Simulation summary

Task: estimate the PET-OMat-S (machine-learned potential) result for VFeNiPt (P4/mmm, No. 123) (1/1 superlattice).
Answer: volume per atom 12.8 Å3/atom

Task: estimate the DFT (PBEsol) result for Mn₂NiPdAl₄ (Pmmm, No. 47) (1/1 superlattice).
Answer: volume per atom 12.8 Å3/atom